DFT results

* hexagonal GaVP (P-62m): MACE-MPA-0 (machine-learned potential) G_VRH 19.25 GPa, Hill Young's modulus EH 54.73 GPa, C11 158.8 GPa, C12 114.1 GPa, C13 85.96 GPa, C33 156.5 GPa
* NiAuCu2Sn4 (P3m1): GGA-PBE density of electronic states g(E) within roughly 0.2 eV on either side of the Fermi level 0.345 states/eV per atom, G_VRH 34.57 GPa, Hill Young's modulus EH 91.84 GPa, C11 123.8 GPa, C12 83.36 GPa, C13 59.21 GPa
* orthorhombic Al2GaInSb4 (Pmm2): MACE-MPA-0+D3(BJ) (machine-learned potential) bulk modulus B0 54 GPa
* hexagonal ordered Hg3P0.5As0.5 (P-6m2), under 2 GPa: PBE+D3(BJ) density of electronic states g(E) within roughly 0.2 eV on either side of the Fermi level 0.457 states/eV per atom
* fcc Mo: LDA density of electronic states g(E) within roughly 0.2 eV on either side of the Fermi level 1.264 states/eV per atom, mean Fermi velocity ⟨vF⟩ 5.426 10⁵ m/s
* tetragonal NiMo (P4/mmm): GGA-PBEsol (remark: without LO-TO splitting) highest Γ-point phonon frequency 247 cm^-1
* cubic Fe7Tb4Ge6 (Im-3m): GGA-PBE atomic volume 16 Å³/atom
* monoclinic Mo3WS4Se4 (Cm), +1.5% uniaxial deformation along [001]: PBE+D3(BJ) a-axis length 25.47 Å, cell parameter along the b axis 3.206 Å, c 5.644 Å, mass density 6.748 g/cm3, average distance from each atom to its closest neighbor 2.445 Å, smallest first-neighbour distance of tungsten 2.403 Å